Calculated properties

Within MVS, Hf4AuGeC2 (P-6m2) (-1.5% biaxial strain in the (0001) plane) is found to have a D(E) averaged from about 0.2 eV below to about 0.2 eV above EF of 0.426 states/eV per atom.
C₈H₇Cl₄N₂O₂ (P2₁/m) was studied in r2SCAN+D3(BJ), where its minimum distance from H to its nearest neighbors equals 1.016 Å and its maximum first-shell H–neighbour separation r_max equals 1.091 Å.
Within rev-vdW-DF2, Sb₂Se₂Te (R3m) (+2.4% shear strain between [11-20] and [0001]) is found to have a strain energy of 1.345 meV/atom and a shearing stress of 0.619 GPa.
C₁₂H₁₆Cl₂CuN₄O₂ (P-1) was studied in rVV10, where its magnetic moment equals 0.03 Bohr magnetons per atom.
Within PBEsol, Mn4Fe2PbSi (P-4m2) (remark: doubtful) is found to have a D(E) averaged from about 0.2 eV below to about 0.2 eV above EF of 0.639 states/eV per atom, a spin polarization near the Fermi level of 69.72 % and a highest spin magnetic moment among all atomic sites of 2.940 μ_B.
AuCuFe₂O₄ (P-6m2) (+1.2% biaxial strain in the (0001) plane) was studied in SCAN+rVV10, where its cell volume per atom equals 11.8 A^3/atom.
Within r²SCAN, La3LuSc2O9 (P3m1) is found to have an electron effective mass m* of 1.81 m_0.
Within LAK, MgAl₂O₄ (Cmce) is found to have a calculated electronic band gap of 4.61 eV.
Ta₆Pt₇ (R-3m) was studied in HSE06, where its D(E) averaged from about 0.4 eV below to about 0.4 eV above EF equals 0.606 states/eV per atom.
Within r²SCAN, SrAuAs (P-6m2) (at 2 GPa) is found to have a calculated electronic band gap of 0.00 eV.
Within r2SCAN+D3(BJ)-ATM+SOC, TaSn4S6Se4 (P3m1) is found to have a cell volume per atom of 23.7 A^3/atom.
MoSe₂ (R-3m) was studied in r2SCAN+rVV10, where its cell volume per atom equals 20.3 A^3/atom.
Within HSE06, IrCo₅ (P-62m) (remark: doubtful: it includes the strain energy of another functional's geometry) is found to have a heat of formation of 0.06 eV atom⁻¹.
Within r²SCAN, CoNi3Cu3 (I4mm) is found to have a calculated electronic band gap of 0.00 eV.
Within HSE06, Mg₂BeS₂Te (Cmc2₁) is found to have a heat of formation of -1.18 eV atom⁻¹.
Hf₂Ti₄AgSb (Pm) was studied in AM05 (remark: doubtful: it includes the strain energy of another functional's geometry), where its heat of formation equals -0.19 eV atom⁻¹.